DFT results

monoclinic Hf0.5Zr0.5O2 (P21/c) containing W substituents at 6.25% of cation sites, with charge neutrality kept by cation vacancies at 3.12% of cation sites, fully relaxed Zr15Hf14W2O64 supercell, one special quasi-random structure | HSE (remark: not checked against measurements) | shortest axis of the pseudocubic unit cell: 5.133 Å | intermediate pseudo-cubic cell parameter: 5.160 Å | longest pseudocubic lattice constant: 5.316 Å
orthorhombic antipolar ZrO2 (space group No. 61, Pbca) containing ytterbium on 6.25% of its cation sites and charge-balancing oxygen vacancies on 1.56% of its O sites, fully relaxed Zr30Yb2O63 supercell, one special quasi-random structure | LDA (remark: not checked against measurements) | shortest axis of the pseudocubic unit cell: 4.999 Å | intermediate pseudo-cubic cell parameter: 5.055 Å | longest pseudocubic lattice constant: 5.216 Å
nonpolar o-Hf0.5Zr0.5O2 (Pbcn) with a cation-site Ge fraction of 3.12% and uncompensated vacancies on 1.56% of the O sites, fully relaxed Zr16Hf15GeO63 supercell, one special quasi-random structure | GGA-PBEsol (remark: not checked against measurements) | shortest axis of the pseudocubic unit cell: 4.953 Å | intermediate pseudo-cubic cell parameter: 5.199 Å | longest pseudocubic lattice constant: 5.673 Å
tetragonal polymorph of Hf0.5Zr0.5O2 (P42/nmc) with titanium replacing 6.25% of the host cations, in-plane lattice fixed to the polar phase's (111) plane at +1% biaxial strain, most stable orientation of this phase, one Hf15Zr15Ti2O64 special quasirandom structure | r²SCAN (remark: not checked against measurements; the tetragonal cell has distorted in this method) | shortest axis of the pseudocubic unit cell: 5.046 Å | intermediate pseudo-cubic cell parameter: 5.098 Å | longest pseudocubic lattice constant: 5.242 Å